## silicon on the Ru sublattice at the Σ3 (112)[1-10] symmetric tilt grain boundary in RuAl with the CsCl structure, 1.15 solutes per nm² of boundary
PBEsol results
remark: not checked against measurements
E_seg (best site, relative to the matching site in bulk RuAl, negative if bound): -0.89 eV